DFT results

Formula	Symmetry	Method	Nearest neighbours (Ir–Cu) [Å]	Nearest neighbours (La–Cu) [Å]	Nearest neighbours (La–Ir) [Å]
La2IrCu	Amm2	DFT-r2SCAN	2.75	3.01	3.06